{"formula": "ReNd2C2", "sg": "Pnma, #62", "xc": "r²SCAN", "absorptive part of the interband relative permittivity at 0.5 eV": 31, "absorptive part of the interband relative permittivity at 0.75 eV": 24, "absorptive part of the interband relative permittivity at 1 eV": 20, "absorptive part of the interband relative permittivity at 1.25 eV": 21, "absorptive part of the interband relative permittivity at 1.5 eV": 20, "absorptive part of the interband relative permittivity at 2 eV": 15}
{"formula": "Ga9NiSm2Ge2", "sg": "P4/nmm, #129", "xc": "r²SCAN", "absorptive part of the interband relative permittivity at 0.5 eV": 101, "absorptive part of the interband relative permittivity at 0.75 eV": 83, "absorptive part of the interband relative permittivity at 1 eV": 51, "absorptive part of the interband relative permittivity at 1.25 eV": 42, "absorptive part of the interband relative permittivity at 1.5 eV": 36, "absorptive part of the interband relative permittivity at 2 eV": 32}
{"formula": "Ni5TiGe", "sg": "P4/mmm, #123", "xc": "r²SCAN", "absorptive part of the interband relative permittivity at 3 eV": 16, "absorptive part of the interband relative permittivity at 5 eV": 8.3}
{"formula": "PtTa2S5", "sg": "Cmcm, #63", "xc": "r2SCAN+rVV10", "absorptive part of the interband relative permittivity at 3 eV": 9.0, "absorptive part of the interband relative permittivity at 5 eV": 6.7}
{"formula": "AgPd12La4", "sg": "Im-3m, #229", "xc": "r²SCAN", "absorptive part of the interband relative permittivity at 3 eV": 18, "absorptive part of the interband relative permittivity at 5 eV": 9.6}
{"formula": "BiTaHf2", "sg": "P4/mmm, #123", "xc": "r²SCAN", "absorptive part of the interband relative permittivity at 3 eV": 17, "absorptive part of the interband relative permittivity at 5 eV": 15}
{"formula": "YAsS", "sg": "Pnma", "xc": "r²SCAN", "absorptive part of the interband relative permittivity at 3 eV": 8.4, "absorptive part of the interband relative permittivity at 5 eV": 9.3}
{"formula": "LaPtGa2Ge", "sg": "I4mm", "xc": "r²SCAN", "absorptive part of the interband relative permittivity at 3 eV": 15, "absorptive part of the interband relative permittivity at 5 eV": 8.4}
{"formula": "Zr6P2O", "sg": "C2/m, #12", "xc": "r²SCAN", "absorptive part of the interband relative permittivity at 0.5 eV": 63, "absorptive part of the interband relative permittivity at 0.75 eV": 45, "absorptive part of the interband relative permittivity at 1 eV": 32, "absorptive part of the interband relative permittivity at 1.25 eV": 28, "absorptive part of the interband relative permittivity at 1.5 eV": 24, "absorptive part of the interband relative permittivity at 2 eV": 21}
{"formula": "Y4AgSeS2", "sg": "P2/m", "xc": "r²SCAN", "absorptive part of the interband relative permittivity at 0.5 eV": 38, "absorptive part of the interband relative permittivity at 0.75 eV": 28, "absorptive part of the interband relative permittivity at 1 eV": 26, "absorptive part of the interband relative permittivity at 1.25 eV": 22, "absorptive part of the interband relative permittivity at 1.5 eV": 15, "absorptive part of the interband relative permittivity at 2 eV": 11}
{"formula": "MgCu7", "sg": "Fm-3m", "xc": "r²SCAN", "absorptive part of the interband relative permittivity at 3 eV": 6.3, "absorptive part of the interband relative permittivity at 5 eV": 6.5}
{"formula": "IrSr2Ge", "sg": "Amm2, #38", "xc": "r²SCAN", "absorptive part of the interband relative permittivity at 0.5 eV": 20, "absorptive part of the interband relative permittivity at 0.75 eV": 18, "absorptive part of the interband relative permittivity at 1 eV": 14, "absorptive part of the interband relative permittivity at 1.25 eV": 15, "absorptive part of the interband relative permittivity at 1.5 eV": 16, "absorptive part of the interband relative permittivity at 2 eV": 16}
{"formula": "AgIn6Sn2", "sg": "C2/m", "xc": "r²SCAN", "absorptive part of the interband relative permittivity at 3 eV": 7.6, "absorptive part of the interband relative permittivity at 5 eV": 1.7}
{"formula": "ZnPt3Mg2", "sg": "P-3m1, #164", "xc": "r²SCAN", "absorptive part of the interband relative permittivity at 3 eV": 9.4, "absorptive part of the interband relative permittivity at 5 eV": 5.5}
{"formula": "Bi4PtPdSr2", "sg": "Amm2, #38", "xc": "r2SCAN+rVV10", "absorptive part of the interband relative permittivity at 3 eV": 9.8, "absorptive part of the interband relative permittivity at 5 eV": 7.5}
{"formula": "AgIrMg4", "sg": "C2/m, #12", "xc": "r²SCAN", "absorptive part of the interband relative permittivity at 3 eV": 14, "absorptive part of the interband relative permittivity at 5 eV": 3.6}
{"formula": "SrScAsH2", "sg": "Cmcm", "xc": "r²SCAN", "absorptive part of the interband relative permittivity at 0.5 eV": 4.8, "absorptive part of the interband relative permittivity at 0.75 eV": 5.0, "absorptive part of the interband relative permittivity at 1 eV": 3.9, "absorptive part of the interband relative permittivity at 1.25 eV": 3.2, "absorptive part of the interband relative permittivity at 1.5 eV": 2.8, "absorptive part of the interband relative permittivity at 2 eV": 4.3}
{"formula": "Al2In3La2", "sg": "C2/m, #12", "xc": "r²SCAN", "absorptive part of the interband relative permittivity at 0.5 eV": 56, "absorptive part of the interband relative permittivity at 0.75 eV": 38, "absorptive part of the interband relative permittivity at 1 eV": 37, "absorptive part of the interband relative permittivity at 1.25 eV": 35, "absorptive part of the interband relative permittivity at 1.5 eV": 31, "absorptive part of the interband relative permittivity at 2 eV": 26}
{"formula": "Hg6BaK", "sg": "P-6m2, #187", "xc": "r²SCAN", "absorptive part of the interband relative permittivity at 3 eV": 9.2, "absorptive part of the interband relative permittivity at 5 eV": 3.2}
{"formula": "Pt2Rh2Mo", "sg": "C2/m, #12", "xc": "r²SCAN", "absorptive part of the interband relative permittivity at 3 eV": 22, "absorptive part of the interband relative permittivity at 5 eV": 6.3}
{"formula": "PtPd6Ge2", "sg": "R-3m, #166", "xc": "r²SCAN", "absorptive part of the interband relative permittivity at 3 eV": 11, "absorptive part of the interband relative permittivity at 5 eV": 6.1}
{"formula": "Sn2Au5Ba", "sg": "Immm, #71", "xc": "r²SCAN", "absorptive part of the interband relative permittivity at 0.5 eV": 73, "absorptive part of the interband relative permittivity at 0.75 eV": 47, "absorptive part of the interband relative permittivity at 1 eV": 22, "absorptive part of the interband relative permittivity at 1.25 eV": 17, "absorptive part of the interband relative permittivity at 1.5 eV": 19, "absorptive part of the interband relative permittivity at 2 eV": 21}
{"formula": "Ga2SrBa2", "sg": "P-3m1, #164", "xc": "r²SCAN", "absorptive part of the interband relative permittivity at 3 eV": 5.8, "absorptive part of the interband relative permittivity at 5 eV": 3.3}
{"formula": "Ti2Ir5Pt", "sg": "Pbam", "xc": "r²SCAN", "absorptive part of the interband relative permittivity at 0.5 eV": 68, "absorptive part of the interband relative permittivity at 0.75 eV": 30, "absorptive part of the interband relative permittivity at 1 eV": 34, "absorptive part of the interband relative permittivity at 1.25 eV": 39, "absorptive part of the interband relative permittivity at 1.5 eV": 26, "absorptive part of the interband relative permittivity at 2 eV": 41}